Calculated properties

formula; space group; method; result
CdGe2P2; P1; DFT-r2SCAN; "theoretical density 4.70 g/cm^3; energy above the lowest-energy combination of other phases 21 meV atom⁻¹; cohesive energy 3.24 eV atom⁻¹"
Rb7V2I5Br6; C2/m; r2SCAN+U; "theoretical density 3.61 g/cm^3; energy above the lowest-energy combination of other phases 48 meV atom⁻¹"